DFT results

HSE06 on r2SCAN geometries predicts that a Ga atom (bonded to 4 O at 1.80 to 1.91 Å) in amorphous InGaZnO4 of low density (5.24 g/cm³) (defect-free, quenched sample 4) (remark: such values missed their lab check; a learned potential made the glass) has a ⁷¹Ga quadrupolar coupling constant C_Q of 18.8 MHz.